Simulation summary

Fd-3m C (100) on top of Fd-3m Lu2Ti2O7 (100) by r²SCAN+rVV10 → work of separation 1.34 J/m², shortest distance across 1.38 Å, interface dipole 0.275 eV
Cu (111)/Ti-terminated PbTiO3 (100) interface by r²SCAN+rVV10 (remark: this method failed a lab check: a work of adhesion's change between two substrates) → work of separation 1.12 J/m², work of adhesion (at most twice the metal's surface energy) 1.12 J/m², contact angle 113 degrees
Im-3m Ta (110) on top of I-4 BAsO4 (100) by r²SCAN+rVV10 (remark: this method failed a lab check: work of separation) → work of separation 4.05 J/m²
Pm-3m Ca3SnO(110) on Fm-3m Rb2O(110), fit 3 by r²SCAN+rVV10 with HSE06 band edges → valence offset (film less substrate) 2.85 eV, conduction offset (film less substrate) 0.348 eV